P-3m1 MgI2(01-11) on R-3m RbSmSe2(10-14), fit 4 by r2SCAN+rVV10 with HSE06 band edges (remark: 4f levels left out) => Ev(MgI2) - Ev(RbSmSe2) -0.861 eV, Ec(MgI2) - Ec(RbSmSe2) 0.766 eV
hexagonal Cr7C3 (space group P63mc, no. 186) by r2SCAN meta-GGA => bulk modulus K 215 GPa
NiTaB (space group Pnma, no. 62) by r2SCAN meta-GGA => energy liberated by reaction with solid Al 1.11 eV per Al atom, relative mass increase Δm/m0 for the first Al uptake step 10.8 %
single-layer WSe2/Au(111) by r2SCAN+rVV10 => ideal work of separation (unrelaxed) 0.616 J/m², interfacial separation d_int 2.95 Å, contact work function 5.27 eV, vacuum level shift on adding the 2D layer -0.847 eV
ZrSi2N4 (space group P-3m1, no. 164) by r2SCAN meta-GGA => shear modulus G 82 GPa, E-modulus 193 GPa
Cd4OS3 (space group I-42m) by r2SCAN+rVV10 => calculated density 5.20 g/cm³, E_compound − E_competing phases 58 meV atom⁻¹, crystal binding energy relative to isolated atoms 3.03 eV atom⁻¹
Pa-3 RuS2(100) on R-3c LaAlO3(01-12) by r2SCAN+rVV10 => shortest film–substrate distance 2.53 Å
PbTiO3/NaSb0.75Ta0.25O3, (001) orientation, at the in-plane lattice constant of SrTiO3 by a dielectric-dependent hybrid+SOC => Ev(PbTiO3) - Ev(NaTa0.25Sb0.75O3) 1.88 eV, calculated Eg(PbTiO3) 2.41 eV, calculated Eg(NaTa0.25Sb0.75O3) 4.32 eV
F-43m InP(100) on Cmc21 Al4CO4(010) by r2SCAN+rVV10 with HSE06 band edges => Ev(InP) - Ev(Al4CO4) 2.90 eV, Ec(InP) - Ec(Al4CO4) -0.931 eV
Fm-3m Pt(111) on Pbcm CaNb2O4(010) by r2SCAN+rVV10 (remark: this method failed a lab check: work of separation) => work per unit area to separate the interface into two free surfaces 1.69 J/m²
TeO2(101) (P41212)/SeO2(100) (P42/mbc) stack by r2SCAN+rVV10 => work per unit area to separate the interface into two free surfaces 0.227 J/m², shortest film–substrate distance 2.55 Å, interface dipole barrier 0.234 eV
CaO(100) (Fm-3m)/TiO2(100) (P42/mnm) stack, coincidence cell 2 by r2SCAN+rVV10 => work per unit area to separate the interface into two free surfaces 0.397 J/m², shortest film–substrate distance 2.63 Å, interface dipole barrier -1.05 eV